compound  symmetry  case  method  average electron effective mass [m0]
WSSe  Pm  +1.5% uniaxial strain parallel to [001]  r2SCAN+D3(BJ)  0.49